- cubic PbSe (100) on top of rhombohedral CuGaO₂ (01-12): r2SCAN+rVV10 separation work 0.670 J/m^2, shortest film–substrate distance 2.79 Å, interfacial dipole -0.547 eV
- I41/amd Sn(101) on Pnma IrSi(011), fit 4: r2SCAN+rVV10 separation work 1.92 J/m^2, shortest film–substrate distance 2.63 Å, Φ(Sn) − Φ(IrSi) -0.835 eV
- tetragonal Hf₅Te₄ (110) on top of cubic Au (100), lattice match 3: r2SCAN+rVV10 separation work 1.75 J/m^2, shortest film–substrate distance 2.76 Å, Φ(Hf₅Te₄) − Φ(Au) -1.67 eV
- ordered AgIn₀.₅Ga₀.₅S₂ (I-4): r²SCAN G 17 GPa, Young's modulus (Y) 48 GPa
- Fm-3m Pt(110) on P6/mmm NbAu2(11-20), fit 2: r2SCAN+rVV10 separation work 4.22 J/m^2, shortest film–substrate distance 2.63 Å, Φ(Pt) − Φ(NbAu₂) 0.275 eV
- cubic MgO (100) on top of tetragonal Cu₂ZnGeTe₄ (001): r2SCAN+rVV10 separation work 0.608 J/m^2, shortest film–substrate distance 1.89 Å, interfacial dipole -1.64 eV
- P4/nmm PrOI(001) on F-43m InP(100): r2SCAN+rVV10 with HSE06 band edges (remark: 4f levels left out) valence band offset ΔE_v (positive if lower in InP) -2.09 eV, conduction band offset ΔE_c (positive if lower in InP) 0.849 eV
- Zr3Bi on amorphous HfO2: r²SCAN (remark: a learned potential made the glass) Φ_m,vac (separated metal slab) 3.47 eV, unrelaxed W_ad 2.09 J/m^2
- hexagonal Mg (0001) on top of orthorhombic PtGe₂ (110): r2SCAN+rVV10 separation work 1.50 J/m^2, shortest film–substrate distance 2.63 Å, Φ(Mg) − Φ(PtGe₂) -0.588 eV
- Al3 O2 Sc9 (P-3m1): r²SCAN D_calc 3.36 g/cc, energy above the convex hull of competing phases 18 meV per atom, energy of cohesion 4.95 eV per atom, D(E_F) 0.62 per eV per atom
- TaNb2VTe8 (R3m): r2SCAN+rVV10 D_calc 7.33 g/cc, energy above the convex hull of competing phases 45 meV per atom, energy of cohesion 4.38 eV per atom, D(E_F) 0.39 per eV per atom
- hexagonal Nb₂AlC (0001) on top of hexagonal CaTa₄O₁₁ (10-12): r2SCAN+rVV10 shortest film–substrate distance 2.01 Å, interfacial dipole 1.11 eV
- zincblende AlAs (F-43m): r2SCAN+rVV10 bulk modulus 77 GPa [experimental value: bulk modulus = 77 GPa (zincblende)]
- cubic Na₂Te (110) on top of cubic SrO (100), lattice match 2: r2SCAN+rVV10 separation work 0.379 J/m^2, shortest film–substrate distance 2.57 Å, interfacial dipole 1.05 eV
- orthorhombic ScSi (010)/tetragonal PdSe (100) interface: r2SCAN+rVV10 with HSE06 band edges (remark: this method failed a lab check: a barrier's change between two metals on one substrate) n-type SBH 0.226 eV, p-type SBH 0.683 eV
- trigonal SrZn₂As₂ (10-11) on top of hexagonal ZnO (10-10): r2SCAN+rVV10 separation work 1.10 J/m^2, shortest film–substrate distance 2.01 Å, interfacial dipole -0.779 eV